Computed values

Task: estimate the r2SCAN meta-GGA result for orthorhombic scandium iron silicide (ScFeSi) in Pnma, no. 62.
Answer: maximum on-site magnetic moment 2.43 μB, μ_0M_s 0.00 T, unsigned degree of spin polarisation at E_F 0.00 % and energy of the lowest non-ferromagnetic order relative to the ferromagnetic state -38.1 meV per magnetic atom

Task: estimate the r2SCAN+U result for monoclinic TlAl7Cr7GeSb8O48 in C2, no. 5 (remark: the magnetic order is undecided).
Answer: maximum on-site magnetic moment 1.78 μB, μ_0M_s 0.22 T and energy of the lowest non-ferromagnetic order relative to the ferromagnetic state 0.0 meV per magnetic atom

Task: estimate the HSE06+D3 result for rhombohedral lithium copper indium fluoride (Li9CuIn4F24) in R-3, no. 148.
Answer: maximum on-site magnetic moment 1.32 μB, μ_0M_s 0.00 T and energy of the lowest non-ferromagnetic order relative to the ferromagnetic state -1 meV per magnetic atom

Task: estimate the r2SCAN meta-GGA result for Cr2GeO6 in Pnma.
Answer: maximum on-site magnetic moment 1.72 μB, μ_0M_s 0.49 T and energy of the lowest non-ferromagnetic order relative to the ferromagnetic state 4 meV per magnetic atom

Q: What does r2SCAN meta-GGA give for monoclinic copper nickel aluminum sulfide (Cu2NiAlS4) in Pc, no. 7?
A: The maximum on-site magnetic moment is 1.33 μB, the μ_0M_s is 0.00 T and the energy of the lowest non-ferromagnetic order relative to the ferromagnetic state is -12 meV per magnetic atom.

Task: estimate the r2SCAN meta-GGA result for orthorhombic barium oxide (Ba3O) in C2221, no. 20 (remark: the magnetic order is undecided).
Answer: maximum on-site magnetic moment 0.03 μB, μ_0M_s 0.01 T and unsigned degree of spin polarisation at E_F 15 %

Q: What does r2SCAN meta-GGA give for orthorhombic manganese iron boride (MnFe2B) in Pnma, no. 62?
A: The maximum on-site magnetic moment is 3.05 μB, the μ_0M_s is 2.20 T, the unsigned degree of spin polarisation at E_F is 27 % and the energy of the lowest non-ferromagnetic order relative to the ferromagnetic state is 121 meV per magnetic atom.

Task: estimate the r2SCAN meta-GGA result for cubic intermetallic Fe9Co17Al6 in Fm-3m, no. 225.
Answer: maximum on-site magnetic moment 3.06 μB, μ_0M_s 1.63 T, unsigned degree of spin polarisation at E_F 91 % and energy of the lowest non-ferromagnetic order relative to the ferromagnetic state 75 meV per magnetic atom

Task: estimate the r2SCAN meta-GGA result for tetragonal nickel rhodium oxide (NiRh2O6) in P42/mnm, no. 136.
Answer: maximum on-site magnetic moment 0.87 μB, μ_0M_s 0.27 T, unsigned degree of spin polarisation at E_F 64 % and energy of the lowest non-ferromagnetic order relative to the ferromagnetic state 5 meV per magnetic atom

Task: estimate the r2SCAN meta-GGA result for Pd3Pt5Au4 in Pmmm (remark: the magnetic order is undecided).
Answer: maximum on-site magnetic moment 0.21 μB, μ_0M_s 0.07 T, unsigned degree of spin polarisation at E_F 9 % and energy of the lowest non-ferromagnetic order relative to the ferromagnetic state 0.0 meV per magnetic atom

Task: estimate the r2SCAN meta-GGA result for tetragonal Mn6C3Sb2 in P42/m, no. 84.
Answer: maximum on-site magnetic moment 3.01 μB, μ_0M_s 1.23 T, unsigned degree of spin polarisation at E_F 27 % and energy of the lowest non-ferromagnetic order relative to the ferromagnetic state 33 meV per magnetic atom

Task: estimate the r2SCAN meta-GGA result for triclinic silver aluminum technetium fluoride (Ag8Al7TcF32) in P-1, no. 2.
Answer: maximum on-site magnetic moment 2.34 μB and μ_0M_s 0.08 T